formula & functional & minimum bond length from adsorbed-species carbon to surface cobalt [Å] & longest intra-adsorbate C-N bond length [Å] & intra-adsorbate C–C bond length [Å] \\
\hline
CH3N(C)CHCN(C)CH3* on Co(0001) & rev-vdW-DF2 & 1.82 & 1.46 & 1.38 \\